Calculated properties

Q: What does DFT (PBEsol) give for Hf4SiN3 (space group P63/mmc, No. 194)?
A: The density of states N(E) averaged over approximately EF ± 0.4 eV is 0.362 states/eV per atom.